Calculated properties

* (La, Ta) co-doped monoclinic HfO2 (P21/c) with 3.12% La and 3.12% Ta on the cation sites, zero pressure, one Hf30LaTaO64 SQS: r2SCAN+rVV10 mass density ρ 10.074 g/cc, effective infrared-active mode frequency 338 cm^-1
* Al-doped wurtzite Ga0.75Sc0.25N with Al on 25% of cation sites, zero pressure, one Ga24Sc12Al12N48 SQS: r2SCAN+rVV10 mass density ρ 4.728 g/cc, effective frequency of polar phonons polarised perpendicular to c 570 cm^-1, effective polar phonon frequency along c 492 cm^-1
* Al0.67Sc0.33N (wurtzite), Mg content 2.08% and Ti content 2.08% of cation sites, zero pressure, one Al30Sc16TiMgN48 SQS: r2SCAN+rVV10 mass density ρ 3.397 g/cc, effective frequency of polar phonons polarised perpendicular to c 610 cm^-1, effective polar phonon frequency along c 485 cm^-1
* titanium-doped Hf0.5Zr0.5O2, monoclinic P21/c polymorph, 6.25% cation-site doping, on a (001) polar-phase template at 0% epitaxial strain, in its own energetically favored orientation, one Hf15Zr15Ti2O64 quasirandom configuration: r2SCAN+rVV10 mass density ρ 7.862 g/cc, effective infrared-active mode frequency 341 cm^-1
* ZrO2 in the tetragonal P42/nmc phase, film constrained in plane to the (101) net of the polar phase, biaxially strained by -1%, in its own energetically favored orientation: r2SCAN+rVV10 mass density ρ 6.154 g/cc, effective infrared-active mode frequency 227 cm^-1
* solid CCl3F3Si (SMILES FC(F)(F)[Si](Cl)(Cl)Cl), crystal of discrete molecules packed in C2/m, 2 f.u. in the primitive cell: rev-vdW-DF2 D_calc 2.017 g/cc, unique-axis cell parameter 9.252 Å, wavenumber of the softest optical mode at Γ 22 cm^-1
* tetragonal (P42/nmc) ZrO2 with Y on 6.25% of the cation sites and compensating vacancies on 1.56% of the O sites, clamped to the polar phase's (001) plane at -2% biaxial strain, in its own lowest orientation, one quasi-random Zr30Y2O63 cell: r2SCAN+rVV10 mass density ρ 6.154 g/cc, effective infrared-active mode frequency 253 cm^-1
* magnesium-doped HfO2, monoclinic P21/c polymorph, 3.12% cation-site substitution, 1.56% of O sites vacant as compensation, on a (001) polar-phase template at -1% epitaxial strain, in its own energetically favored orientation, one Hf31MgO63 quasirandom configuration: r2SCAN+rVV10 mass density ρ 10.145 g/cc, effective infrared-active mode frequency 356 cm^-1
* (Al, Nb) co-doped monoclinic HfO2 (P21/c) with 6.25% Al and 6.25% Nb on the cation sites, zero pressure, one Hf28Al2Nb2O64 SQS: r2SCAN+rVV10 mass density ρ 9.611 g/cc, effective infrared-active mode frequency 341 cm^-1
* polar o-HfO2 with 6.25% of the cations replaced by Sc and 1.56% of the O sites left vacant as compensation, film orientation (001), 0% biaxial strain, Hf30Sc2O63 simulation cell, one quasi-random structure: r2SCAN+rVV10 mass density ρ 10.105 g/cc, effective infrared-active mode frequency 311 cm^-1
* wurtzite AlN with Li on 4.17% of the cation sites and P on 4.17% of the cation sites, stress-free, one quasi-random Al44Li2P2N48 cell: r2SCAN+rVV10 mass density ρ 3.244 g/cc, effective frequency of polar phonons polarised perpendicular to c 660 cm^-1, effective polar phonon frequency along c 600 cm^-1
* wurtzite AlN with Ca on 25% of the cation sites and Ta on 12.5% of the cation sites, stress-free, one quasi-random Al30Ca12Ta6N48 cell: r2SCAN+rVV10 mass density ρ 4.284 g/cc, effective frequency of polar phonons polarised perpendicular to c 511 cm^-1, effective polar phonon frequency along c 438 cm^-1
* a-TaB2, non-spin-polarized: RPBE on rescaled r2SCAN cells (remark: not checked against measurements; a learned potential made the glass) material density 11.00 g/cc
* Rh (space group Fm-3m, #225), random distribution of interstitial nitrogen, defect-to-lattice-site ratio 5.8:100: DFT (PBEsol) ρ_calc 12.4 g/cc, volume dilatation referred to a perfect lattice of as many sites (uncertain by no less than 0.5 percentage points) 3.6 %
* a-Ta36Si14N50, non-spin-polarized: PBEsol on rescaled r2SCAN cells (remark: not checked against measurements; a learned potential made the glass) material density 10.33 g/cc
* solid Zr(C11H19O4)2(OtBu)2 (C11H19O4 has SMILES CC(C)(C)OC(=O)C=C([O-])OC(C)(C)C), molecular solid with P-1 symmetry, 4-formula-unit primitive cell, idealized ordered version of a disordered crystal: rev-vdW-DF2 D_calc 1.212 g/cc
* polar o-ZrO2 with 12.5% of the cations replaced by Y and 3.12% of the O sites left vacant as compensation, film orientation (111), +2% biaxial strain, Zr28Y4O62 simulation cell, one quasi-random structure: r2SCAN+rVV10 (remark: the polar phase is strongly distorted; a more distorted form of the stress-free polar phase is lower) mass density ρ 5.716 g/cc, effective infrared-active mode frequency 235 cm^-1
* solid Al(iPr-guan)2(NMe2), crystal of discrete molecules packed in C2/c, 2 f.u. in the primitive cell: rev-vdW-DF2 D_calc 1.105 g/cc, unique-axis cell parameter 8.536 Å
* Cu-Al compound CuAl2 (space group I4/mcm, #140), randomly distributed Al vacancies, 4% of Al sites, equivalent to 2.9 per 100 total lattice sites: DFT (PBEsol) ρ_calc 4.45 g/cc, volume dilatation referred to a perfect lattice of as many sites (uncertain by no less than 0.5 percentage points) -1.0 %
* NiSi (space group Pnma), randomly placed Si vacancies, 6.2 per 100 lattice sites, or 12% of the Si sites: DFT (PBEsol) (remark: many defects may have changed form on relaxing; a cell changed shape, which a film might not allow) ρ_calc 6.11 g/cc, volume dilatation referred to a perfect lattice of as many sites (uncertain by no less than 0.5 percentage points) -4.4 %
* solid Zr(C8H13O3)2(OiPr)2 (C8H13O3 has SMILES CC([O-])=CC(=O)OC(C)(C)C), molecular crystal, space group C2/c, 2 formula units per primitive cell, an ordered model of a disordered crystal: rev-vdW-DF2 D_calc 1.293 g/cc, unique-axis cell parameter 15.172 Å
* lead-doped HfO2, monoclinic P21/c polymorph, 9.38% cation-site substitution, 4.69% of O sites vacant as compensation, zero pressure, one Hf29Pb3O61 SQS: r2SCAN+rVV10 mass density ρ 10.197 g/cc, effective infrared-active mode frequency 320 cm^-1
* tetragonal (P42/nmc) ZrO2 with N on 3.12% of the anion sites and compensating vacancies on 1.56% of the O sites, stress-free, Zr32O61N2 cell: r2SCAN+rVV10 mass density ρ 6.075 g/cc, effective infrared-active mode frequency 223 cm^-1
* titanium silicide TiSi2 (space group Cmcm, #63), Ti randomly substituted for Si, 9% of Si sites, equivalent to 6.1 per 100 total lattice sites: DFT (PBEsol) ρ_calc 4.21 g/cc, volume dilatation referred to a perfect lattice of as many sites (uncertain by no less than 0.5 percentage points) 1.6 %